tetragonal Ce2Cu2O2TeSe in P4mm, #99 by r²SCAN -> d_NN(Ce–O) 2.36 Å, d_NN(Cu–Se) 2.50 Å, d_NN(Cu–Te) 2.65 Å
orthorhombic Nb4GeC2 in Cmcm, #63 by r²SCAN -> avg. Bader charge (Nb) 1.26 e, avg. Bader charge (Ge) -1.30 e, avg. Bader charge (C) -1.88 e
monoclinic NiPd2Pt6 in C2/m, #12 by r²SCAN -> cell volume per atom 15 Å3/atom
Sc2Ni2Ga in Immm by r²SCAN -> elastic stiffness constant C44 16.2 GPa, elastic stiffness constant C55 43.2 GPa, elastic stiffness constant C66 74.7 GPa
monoclinic CsRbGeSeS2 in C2/m, #12 by r2SCAN+rVV10 -> Ge 4p orbital occupancy per atom 2.2, Se 4p orbital occupancy per atom 4.9, VBM-referenced center of mass of the occupied Se 4p partial DOS -0.99 eV, S 3p orbital occupancy per atom 4.8, VBM-referenced center of mass of the occupied S 3p partial DOS -1.78 eV
Sb3AsTe6 in P21/m by r2SCAN+rVV10 -> As-site V_zz -7.94 ×10²¹ V/m², η_Q(As) 0.33, unsigned quadrupole coupling constant (QCC) of As 59.7 MHz, highest-frequency As NQR line 30.4 MHz
Sc3CoCu in Fmmm by r²SCAN -> Co-site V_zz -1.55 ×10²¹ V/m², η_Q(Co) 0.46, unsigned quadrupole coupling constant (QCC) of Co 15.8 MHz, highest-frequency Co NQR line 3.31 MHz, Cu-site V_zz 1.18 ×10²¹ V/m², η_Q(Cu) 0.88
La5Au4In in P4/mmm by r²SCAN -> interband imaginary permittivity ε″ at 3 eV 5.7, interband imaginary permittivity ε″ at 5 eV 8.0
orthorhombic ScZnGaAl in Pmmm, #47 by r²SCAN -> absorption cross section per particle volume (C_abs/V) for a small sphere immersed in water, 400 to 700 nm 11 μm²/μm³, absorption cross section per particle volume (C_abs/V) for a small sphere immersed in water, 700 to 1350 nm 5.4 μm²/μm³
BaY2Mg9 in R-3m by r²SCAN -> average Bader volume of Ba 31.9 Å3, average Bader volume of Y 24.4 Å3, average Bader volume of Mg 27.7 Å3
tetragonal MgZn12 in I4/mmm, #139 by r²SCAN -> average Bader volume of Mg 7.0 Å3, average Bader volume of Zn 15.7 Å3
ZrRh4Pt7 in P-1 by r²SCAN -> formation enthalpy -0.3 eV per atom
NbAu8 in I4/mmm by r²SCAN -> formation enthalpy 0.0 eV per atom
tetragonal Zr4Ru5In in P4/mmm, #123 by r²SCAN -> interband imaginary permittivity ε″ at 3 eV 22, interband imaginary permittivity ε″ at 5 eV 14
half-Heusler LuNiSb in F-43m by r2SCAN shifted to the HSE06 gap -> static refractive index n(0) 3.99, high-frequency relative permittivity 15.9, RI at 589 nm 4.85, direct absorption onset at α = 1 μm⁻¹ 1.49 eV, calculated absorption threshold measured from the band-gap energy 1.14 eV, direct absorption onset at α = 10 μm⁻¹ 1.54 eV
monoclinic Na2UB2O7 in C2/c, #15 by r²SCAN -> energy separation to the next conduction band 0.00 eV, effective mass of a hole (m*_h) 1.9 m0, m*_DOS,h 2.1 m0, effective DOS N_v (T = 300 K) 7.8e+19 cm⁻³, energy separation between the two highest valence bands 0.12 eV